r2SCAN+rVV10 on rescaled rev-vdW-DF2 geometries run on interstitial sulfur in the subsurface region of TiN(100), 1.4 S atoms/nm², lowest-energy site 2.15–4.3 Å below the surface (remark: the same calculation in rev-vdW-DF2 missed its lab check on pure metals; a host atom moved far off its site; metastable, as a structure with a displaced host atom lies over 1 eV lower) finished: E_abs(S) relative to gas-phase H2S minus H2 (negative = energetically favorable) = 9.08 eV, energy with respect to surface-adsorbed S = 9.95 eV